Simulation summary

ordered AlP0.5As0.5 (space group R3m, #160), substitutional cadmium on the aluminum site (Cd(Al)) (next to 3 As and 1 P), 1 in 14 by PET-MAD-S 1.6 (machine-learned potential) -> energy of substitution 1.6 eV
ordered InTe0.5Se0.5 (space group P1, #1), substitutional sulfur on the selenium site (S(Se)) (site 3 of 4), 1 in 8 by PBE+D3(BJ) -> energy of substitution -0.2 eV
Ga2NP (space group P3m1, #156), substitutional tellurium on the phosphorus site (Te(P)), 1 in 9 by PBEsol -> energy of substitution 1.5 eV
Mo4SeS3Te4, W substituting for Mo (next to 2 S, 1 Se and 3 Te) in a sheet, 1 in 16 by r2SCAN (remark: doubtful: it includes the strain energy of another functional's geometry) -> energy of substitution 0.5 eV
ordered KBr0.75Cl0.25 (space group Im-3m, #229), substitutional oxygen on the bromine site (O(Br)), 1 in 12 by PBE+D3(BJ) (remark: doubtful: it includes the strain energy of another functional's geometry) -> energy of substitution 3.1 eV
ordered PbS0.25Se0.25Te0.5 (space group R3m, #160), substitutional arsenic on the sulfur site (As(S)), 1 in 4 by PBE (remark: doubtful: it includes the strain energy of another functional's geometry) -> energy of substitution 1.5 eV
Si8C7Ge (space group Pm, #6), substitutional gallium on the silicon site (Ga(Si)) (site 1 of 8), 1 in 16 by r2SCAN -> energy of substitution -0.4 eV
NaTlIn2C2 (space group P-6m2, #187), substitutional cadmium on the thallium site (Cd(Tl)), 1 in 4 by PBEsol -> energy of substitution 0.6 eV